Simulation summary

Task: estimate the rev-vdW-DF2 result for BaLa2Pt3Sn3 in R32 (remark: doubtful: the cell and its end members may not have kept one structure).
Answer: mixing energy relative to BaPtSn and LaPtSn in the P-6m2 structure 34.03 meV atom⁻¹